First-principles data

Within rVV10, monoclinic VSCl [C2/m] is found to have an E$_{form}$ of -1.23 eV atom⁻¹.